First-principles data

quartz (SiO2) [#154], Pt interstitial defect, charge +1, spin 1/2, about C2 symmetry, nucleus: O with 2 Si at 1.61 to 1.62 Å, 3.28 Å from the atom with the most spin, mean of 2 alike | HSE06 | principal component of A(¹⁷O) with the smallest absolute value -0.36 MHz | ¹⁷O HFC principal value Aii (second largest in magnitude) -0.41 MHz | ¹⁷O A-tensor eigenvalue of largest magnitude -1.88 MHz | core correction A1c to the ¹⁷O Fermi-contact hyperfine coupling 0.19 MHz
HF/α-Al2O3(1-102) adsorption system, bare surface, coverage 0.82 per nm², reacted: split into F (on Al) and H (on O), 1 F-H bond opened | r2SCAN+rVV10 | non-local van der Waals contribution to the adsorption energy -0.09 eV
monoclinic HfO2, Ta interstitial defect, overall spin moment 1 μB when the defect charge is +2, 0 μB when it is +1 | DD-r2SCAN (remark: the host also self-traps holes; such values missed their lab check) | emission linewidth at 0 K for hole capture by the +1 charge state 0.46 eV
gas-phase dissociative electron attachment e⁻ + Zr(CH2Ph)Cl3 → Zr(CH2Ph)Cl2 + Cl⁻ | r2SCAN-D4//ωB97X-D3(BJ) (remark: not checked against measurements) | thermodynamic threshold (T = 0 K) 1.18 eV
a-Si3N4 with 4.3 NH2/nm² and 4.3 NH/nm², reaction [C5H7O2]* + Hf(OtBu)4 → OtBu* + [C5H7O2]Hf(OtBu)3 (Hf(OtBu)4 = tetrakis(tert-butoxo)hafnium) at a full inhibitor layer of acetylacetone (enol) (bound by Hacac + NH2* → C5H7O2* + NH3; 3.4 per nm²), A = 1.16 nm² per cell | r2SCAN+rVV10 (remark: not checked against measurements; from a constrained structure, not a true saddle; its edge-sharing tetrahedra may be unusually reactive; one patch of a glass that a learned potential made; the slab has a lower form) | ETS relative to the separated reactants 6.08 eV
AlAs, Sn-for-As substitution, in the q = -1 charge state | PBEsol | Sn–Al distance to the 4 nearest Al neighbors 2.55 Å | Sn–Al bond-stretching stiffness for each of the 4 Al atoms closest to Sn 7.3 eV/Å²
conversion of surface-bound Al(CH3)3Cl and Rh(CO)2 into surface-bound Al(CH3)2Cl and Rh(CH3)(CO)2 on Rh(111) | optB88-vdW//rev-vdW-DF2 (remark: the same calculation in rev-vdW-DF2 missed its lab check; a pose with a barely broken bond is lower; the barrier may be too low, as DFT didn't follow the whole path; only an estimate, as no saddle converged) | barrier height from the separately adsorbed reactants 0.17 eV
MgO, Sr-for-Mg substitution | DD-RSH-CAM | E_ZPL (electron capture, initial charge +1) 7.32 eV | relaxation energy for electron capture in charge state +1 1.38 eV | average vibrational quantum for electron capture by a centre of charge +1 68 meV | lower limit on the Huang–Rhys factor for electron capture by a center of charge +1 20.3 | classical CC-diagram barrier to nonradiative electron trapping by a defect of charge +1 6.40 eV | luminescence band maximum for radiative capture of an electron by the defect with charge +1 5.94 eV
single interstitial Cu atom in a-HfAl2O5, cell average, taking the minimum-energy configuration from each cell | r2SCAN (remark: not checked against measurements; a learned potential made the glass) | charge-state transition level (2+/+) referenced to the VBM 1.46 eV
hcp Ru (11-22)[1-100] symmetric tilt grain boundary containing Si, areal solute density 1/0.95 nm⁻² | RPBE (remark: the same calculation in r2SCAN missed its lab check) | segregation energy at the most stable site, relative to a substitutional site in bulk Ru (negative = favorable segregation) -0.32 eV
Re single atom on free-standing graphene with a V_C defect whose 3 nearest-neighbour atoms are substituted by N | HSE06+rVV10 on r2SCAN+rVV10 geometries (remark: the same calculation in r2SCAN+rVV10 missed its lab check) | energy at the through-sheet saddle point with respect to an adatom on the defect-free sheet -1.46 eV
polar orthorhombic (Pca21) Hf0.5Zr0.5O2 with In on 12.5% of the cation sites and Nb on 12.5% of the cation sites, stress-free, one quasi-random Hf12Zr12In4Nb4O64 cell, uniform polarization reversal through the tetragonal structure | LDA (remark: not checked against measurements) | energy barrier for polarization reversal 48.4 meV per formula unit | relative energy of the reversed state (initial state = 0, dopants not redistributed) -1.0 meV per formula unit | half the switched polarization along c 56.4 μC/cm2